Computed values

When KEuGeS₄ (space group P2₁, monoclinic) is calculated with r2SCAN+D3, the energy of formation is -1.32 eV per atom.